Calculated properties

r²SCAN on HSE06 geometries run on B4 ZnO, point defect As_O, charge 0, spin 1/2, about Cs symmetry, nucleus: Zn with 3 O at 1.96 to 1.98 Å and 1 As at 2.35 Å, 2.35 Å from the atom with the most spin finished: quadrupole coupling eQVzz/h of ⁶⁷Zn = 16.7 MHz, net spin on the atom (in its Voronoi cell) = 0.047 electrons